At the DFT (PBEsol) level, NpSi2 in C2/c (+3% biaxial strain in the (010) plane) shows a maximum distance from Np to its first-shell neighbors of 3.127 Å and a (010) out-of-plane strain of -1.005 %.